First-principles data

zircon-type ZrSiO$_4$, Pd$_{\mathrm{Si}}$ by DD-RSH-CAM → closest palladium–oxygen distance, charge state +2 1.77 Å, Pd displacement from the ideal lattice site, charge state +2 0.01 Å, closest palladium–oxygen distance, charge state +1 1.80 Å, Pd displacement from the ideal lattice site, charge state +1 0.06 Å, closest palladium–oxygen distance, charge state 0 1.82 Å, Pd displacement from the ideal lattice site, charge state 0 0.19 Å